Formula  System  Functional  Remark  Result
α-cristobalite SiO2(101) with 4.9 single silanols per nm²  reaction O-Sb(OEt)2* + H2S → O-Sb(OEt)(SH)* + EtOH (co-reactant's ligand exchange; following O-H* + Sb(OEt)3 → O-Sb(OEt)2* + EtOH; the grafted Sb is bonded to one O of the surface), 1.63 nm² cell  transition-state theory on ωB97M-V//r²SCAN+rVV10 with a CCSD(T) cluster correction  r2SCAN+rVV10 missed its lab check on barriers  log10 of the rate of crossing the barrier in s⁻¹ (from the gas at 1 Torr, per free site, 100 °C) -1.3; log10 of the rate of crossing the barrier in s⁻¹ (from the gas at 1 Torr, per free site, 200 °C) -0.7; log10 of the rate of crossing the barrier in s⁻¹ (from the gas at 1 Torr, per free site, 300 °C) -0.3; log10 of the rate of crossing the barrier in s⁻¹ (from the gas at 1 Torr, per free site, 400 °C) 0.0; log10 of the rate constant of crossing the barrier in s⁻¹ (from the adsorbed state, 100 °C) 3.9; log10 of the rate constant of crossing the barrier in s⁻¹ (from the adsorbed state, 200 °C) 5.5
H-Ge(111) surface with each top Ge atom singly terminated  etch step (*Ge)SiH2Cl + H2O(g) → *GeH + SiH2Cl(OH)(g) (H2O breaking the last Si-Ge back bond), 1.25 nm² cell  transition-state theory on HSE06-D3(BJ)//r²SCAN+rVV10 with a CCSD(T) cluster correction  r2SCAN+rVV10 missed its lab check on barriers  log10 of the rate of crossing the barrier in s⁻¹ (from the gas at 1 Torr, per free site, 25 °C) -18.9; log10 of the rate of crossing the barrier in s⁻¹ (from the gas at 1 Torr, per free site, 250 °C) -10.2; log10 of the rate of crossing the barrier in s⁻¹ (from the gas at 1 Torr, per free site, 600 °C) -5.4; log10 of the rate constant of crossing the barrier in s⁻¹ (from the adsorbed state, 25 °C) -11.9